Calculated properties

Na2CaMgSb2 (Pmc2_1)
functional: r2SCAN+rVV10
density ρ: 3.56 g/cm³
signed distance to the hull of all other phases (positive above): -27 meV atom⁻¹
E_coh per atom: 2.81 eV/atom

W2BeB (Amm2)
functional: r2SCAN meta-GGA
density ρ: 14.90 g/cm³
signed distance to the hull of all other phases (positive above): -52 meV atom⁻¹
E_coh per atom: 6.86 eV/atom
density of states at the Fermi level: 0.37 per eV per atom